First-principles data

At the ωB97X-D3(BJ) level, the gas-phase oxidative addition CuCl + SiH4 → CuH(SiH3)Cl shows a Hirshfeld charge on the Cu in the first reactant of 0.42 e, a Si-H distance (reacting bond in the second reactant) of 1.48 Å, a Si-H Mayer bond order (reacting bond in the second reactant) of 0.96 and a Hirshfeld charge on the Si in the second reactant of 0.29 e.